crystal	space group	system	method	ionization energy [eV]
La2GeBr2	R-3m	sheet, 1 layer	r2SCAN+D3(BJ)	4.89
2H-SiC	P63mc	(10-10) surface, 13.4 Å film, hydrogen-capped	DFT-PBE	4.93